## OH-terminated m-HfO₂(1̄11) (terminal OH: 2.3 nm⁻², bridging OH: 2.3 nm⁻²), surface Hf atom (bonded to 6 O, and to Cl of the adsorbate; 1.9 Å below the adsorbate-free surface's top heavy atom; one of 2 alike) beside the adsorbed product of the step O-MoCl4* + H2O → O-MoCl3(OH)* + HCl (earlier: MoCl5 binds at O-H and loses Cl as HCl), θ = 0.76 nm⁻²
PBEsol ΔSCF on r2SCAN+rVV10 geometries results
remark: its lab check passed, but had no case like this; the product may have lower forms; less sure for a transition metal in a compound
core-level Hf 4f7/2 binding-energy shift (relative to the substrate's own line): 0.08 eV